r2SCAN gives LaPdSi3 in I4mm a net magnetization of 0.00 μB/atom.

r2SCAN gives Mo8ZnCa7Sr8Ba8O48 in F-43m a net magnetization of 0.00 μB/atom.

r2SCAN predicts that Ag2Cr3TaS8 in R-3m has a net magnetization of 0.00 μB/atom.

r2SCAN+rVV10 gives ZnCu3Mg2 in R-3m a net magnetization of 0.00 μB/atom.

HSE06 predicts that PbPt7(SO4)8 in P-1 has a net magnetization of 0.00 μB/atom.

r2SCAN gives InScTe3 in Fddd a net magnetization of 0.00 μB/atom.

r2SCAN+rVV10 gives colquiriite-type GaCaLiF6 a net magnetization of 0.00 μB/atom.

r2SCAN+rVV10 predicts that NbTiB2 in Amm2 has a net magnetization of 0.00 μB/atom.

PBEsol gives Cd8Si8Sb15Te in C2 a net magnetization of 0.00 μB/atom.

r2SCAN predicts that Mn3Ir5 in Cmmm has a net magnetization of 0.26 μB/atom.

r2SCAN+rVV10 gives In7NaTe4Se16 in I-4 (remark: the magnetic order is undecided) a net magnetization of 0.07 μB/atom.

r2SCAN gives Ce2Ta3O8Se2 in Pnnm (remark: the magnetic order is undecided) a net magnetization of 0.00 μB/atom.

r2SCANh gives Sn3Ga8Mg4SiN16 in I-4m2 a net magnetization of 0.00 μB/atom.

PBEsol gives MnHfSb2 in P-3m1 a net magnetization of 0.81 μB/atom.

HSE06 predicts that InBiSe in Pnma has a net magnetization of 0.00 μB/atom.

r2SCAN predicts that gallium antimonate in Cmmm has a net magnetization of 0.00 μB/atom.

r2SCAN predicts that Al4Y2Ba6O15 in P2/c has a net magnetization of 0.00 μB/atom.

r2SCAN+U predicts that Cr8Cu7SbO32 in P-1 (remark: the magnetic order is undecided) has a net magnetization of 0.08 μB/atom.

r2SCAN predicts that AlTcHf2 in P4/mmm has a net magnetization of 0.00 μB/atom.

r2SCAN0 predicts that Al7InY8O24 in P-1 has a net magnetization of 0.00 μB/atom.

HSE06 predicts that CuGeAsSe in R3m has a net magnetization of 0.00 μB/atom.

HSE06+D3 gives TaBa2N3 in C2/c a net magnetization of 0.00 μB/atom.

r2SCAN predicts that Pm4HgSe3 in I4/mmm (remark: 4f moments left out) has a net magnetization of 0.00 μB/atom.

r2SCAN gives ZnSiSbP in I212121 a net magnetization of 0.00 μB/atom.

r2SCAN gives Re2TaTi6 in I4/mmm a net magnetization of 0.00 μB/atom.

r2SCAN predicts that InPt7Ca2As3 in I-4m2 has a net magnetization of 0.00 μB/atom.

r2SCAN+rVV10 gives Ga2CuTi in P4/mmm a net magnetization of 0.00 μB/atom.

r2SCAN+rVV10 predicts that Ni7PbC32O32 in P1 has a net magnetization of 0.00 μB/atom.

r2SCAN gives Ti4Nb3Mo2 in P-1 a net magnetization of 0.00 μB/atom.

r2SCAN+rVV10 predicts that Ga4La3Ge4 in Immm has a net magnetization of 0.00 μB/atom.

r2SCAN predicts that Cu3Sn4 in C2/m has a net magnetization of 0.00 μB/atom.

r2SCAN gives Nb2TaC3 in C2/m a net magnetization of 0.00 μB/atom.